Calculated properties

Compound; Space group; Method; Enthalpy of formation [eV per atom]
Hf2Zr2GaSi; C2; r²SCAN; -0.65